{"compound": "Ag₂AuZr", "space_group": "Pmm2, #25", "method": "HSEsol+SOC", "near-Fermi-level density of states (DOS, window half-width ≈ 0.2 eV) [states/eV per atom]": 0.516, "mean Fermi velocity ⟨v_F⟩ [10⁵ m/s]": 5.174}
{"compound": "CLu₄S₂", "space_group": "Cmmm, #65", "method": "WC", "near-Fermi-level density of states (DOS, window half-width ≈ 0.2 eV) [states/eV per atom]": 0.431}
{"compound": "Co2Fe", "space_group": "C2/c", "method": "PBEsol", "near-Fermi-level density of states (DOS, window half-width ≈ 0.2 eV) [states/eV per atom]": 1.118, "spin polarization around the Fermi energy [%]": -46.71, "highest spin moment of any atom [μB]": 2.515}
{"compound": "CSc₆Sn₂", "space_group": "Fm3̄m, #225", "system": "keeping the Sc₆Sn₂O lattice", "method": "PBEsol", "near-Fermi-level density of states (DOS, window half-width ≈ 0.2 eV) [states/eV per atom]": 0.987}
{"compound": "AuBaSi", "space_group": "P6₃/mmc, #194", "method": "LDA", "near-Fermi-level density of states (DOS, window half-width ≈ 0.2 eV) [states/eV per atom]": 0.733}
{"compound": "Y3In2Al", "space_group": "P4/mmm", "method": "AM05", "near-Fermi-level density of states (DOS, window half-width ≈ 0.2 eV) [states/eV per atom]": 0.543}
{"compound": "Ga₂V₂Y", "space_group": "I4/mmm, #139", "system": "at a pressure of 15 GPa", "method": "HSE06", "near-Fermi-level density of states (DOS, window half-width ≈ 0.2 eV) [states/eV per atom]": 0.635}
{"compound": "BaRh₂Sn", "space_group": "R3̄m, #166", "method": "HSE06", "near-Fermi-level density of states (DOS, window half-width ≈ 0.2 eV) [states/eV per atom]": 0.396, "mean Fermi velocity ⟨v_F⟩ [10⁵ m/s]": 6.051}
{"compound": "Au₃Cr", "space_group": "Pm3̄m, #221", "method": "r²SCAN", "near-Fermi-level density of states (DOS, window half-width ≈ 0.2 eV) [states/eV per atom]": 0.318, "mean Fermi velocity ⟨v_F⟩ [10⁵ m/s]": 6.704, "spin polarization around the Fermi energy [%]": -13.66, "highest spin moment of any atom [μB]": 4.079}
{"compound": "MoCr7", "space_group": "I4/mmm", "method": "r²SCAN", "near-Fermi-level density of states (DOS, window half-width ≈ 0.2 eV) [states/eV per atom]": 0.617}
{"compound": "Ge₂Sn", "space_group": "Pnnm, #58", "method": "r²SCAN+rVV10", "near-Fermi-level density of states (DOS, window half-width ≈ 0.2 eV) [states/eV per atom]": 0.392}
{"compound": "AuCd5", "space_group": "P-62m", "system": "on the lattice of AuAg5", "method": "HSE06", "near-Fermi-level density of states (DOS, window half-width ≈ 0.2 eV) [states/eV per atom]": 0.197}